Computed values

With r2SCAN, we obtain for hexagonal GdIr2Pt3 (P6/mmm) a largest site-resolved magnetic moment of 7.02 Bohr magnetons, a magnetization of 0.76 T, an absolute spin polarisation at the Fermi level of 16 % and a min(E_non-FM) − EFM of 1 meV per magnetic atom.
With HSE06, we obtain for anti-CdCl2-type cesium oxide a calculated Eg of 2.27 eV. Experiment gives it a band gap of 2.0 eV (approximate).